Simulation summary

formula, symmetry, theory, result
YRhPtPd, #47, MACE-MPA-0 (machine-learned potential), shear modulus (Hill average) 56.20 GPa; Young's modulus (Hill average) 148.4 GPa; Poisson's ratio (Hill average) 0.320; longitudinal speed of sound in a polycrystal 4.269 km/s; transverse speed of sound in a polycrystal 2.195 km/s; elastic Debye temperature 281.6 K
ordered Mg0.5Hg0.5S, #160, PET-OMAD-S (machine-learned potential), shear modulus (Hill average) 15.28 GPa; Young's modulus (Hill average) 42.08 GPa; energy relative to the P-4m2 structure 1.09 meV/atom; Poisson's ratio (Hill average) 0.377; longitudinal speed of sound in a polycrystal 3.920 km/s; transverse speed of sound in a polycrystal 1.743 km/s